First-principles data

Task: estimate the r2SCAN result for the hexagonal Zr2Se(0001) surface (P63/mmc, hexagonal).
Answer: surface energy 1.28 J/m²

Q: What does r2SCAN give for Sc3PdAl3Si2 (P-62m)?
A: The formation energy is -0.83 eV per atom.

Q: What does r2SCAN give for orthorhombic RuSc3Si3 (Pnma, orthorhombic)?
A: The formation energy is -0.92 eV per atom.

Task: estimate the r2SCAN result for Ba2NiTeO6 (R-3m).
Answer: formation energy -2.12 eV per atom

Q: What does HSE06 give for wurtzite GaP?
A: The formation energy is -0.51 eV per atom.
Experimentally, GaP (sphalerite, F-43m) has a formation enthalpy of -24.8 kcal/mol (298 K, from cell with red phosphorus, emf).

Task: estimate the r2SCANh result for orthorhombic Zn2BaO3 (Cmc21, orthorhombic).
Answer: static dielectric constant 12.4

Q: What does r2SCAN+rVV10 give for AgTe3 (Im-3m)?
A: The density is 7.27 g/cm³, the energy above competing phases is 11 meV/atom, the cohesive energy is 2.69 eV/atom and the states at Fermi level is 0.61 per eV per atom.

Task: estimate the r2SCAN result for tetragonal RhNb8Si2Sb4 (I-42m, tetragonal).
Answer: shear modulus 85 GPa and Young's modulus 217 GPa

Task: estimate the r2SCANh, of the electrons alone, at long wavelengths result for tetragonal Ca2SiB2O7 (P-421m, tetragonal).
Answer: birefringence 0.004 and refractive index 1.709

Q: What does HSE06 give for monoclinic Hg2MgSe3 (Cc, monoclinic)?
A: The calculated least direct gap is 1.00 eV, the calculated band gap with spin-orbit coupling is 0.89 eV, the density is 6.46 g/cm³ and the energy above competing phases is 10 meV/atom.

Q: What does r2SCAN with independent particles and HSE06's gap, where absorption reaches 1 per μm give for tetragonal AlIn3P4 (I-42m, tetragonal) (gap: HSE06, wavelength: 589, thickness: 500)?
A: The photon energy at which absorption reaches 1 per μm is 2.20 eV.

Task: estimate the derived from AMSET without the carriers' screening of phonons (r2SCAN's bands fitted to HSE06's, with spin-orbit coupling), and from the phonons' Boltzmann equation (r2SCAN) result for orthorhombic Ga2CaS4 (Cccm, orthorhombic).
Answer: peak figure of merit with electrons at 600 K for the lattice scaled from 300 K 0.196

Task: estimate the r2SCAN result for monoclinic Al2InP3 (Cc, monoclinic).
Answer: formation energy -0.62 eV per atom

Q: What does Boltzmann equation in the hybrid HSE06 give for AlSb (temperature: 300)?
A: The mean lattice thermal conductivity at 300 K by the Boltzmann equation in HSE06 is 60.61 W/(m K), the lattice thermal conductivity in its worst direction at 300 K by the Boltzmann equation in HSE06 is 60.61 W/(m K), the ratio of the best direction's lattice thermal conductivity to the worst's at 300 K by the Boltzmann equation in HSE06 is 1.00, the mean width of the phonons, as a share of their frequency, at 300 K by the Boltzmann equation in HSE06 is 0.16 % and the share of the lattice thermal conductivity that is tunnelling between modes at 300 K by the Boltzmann equation in HSE06 is 0.40 %.
When it is measured, the thermal conductivity is 60 W/(m K) (sphalerite, 300 K).

Task: estimate the r2SCAN result for the rhombohedral Ni2NbScGe2(10-14) surface (R3m, rhombohedral) (no spin) (remark: may be polar).
Answer: surface energy 2.08 J/m²

Q: What does r2SCAN give for the hexagonal Ni3LaGe2(0001) surface (P63/mmc, hexagonal) (no spin)?
A: The surface energy is 1.52 J/m².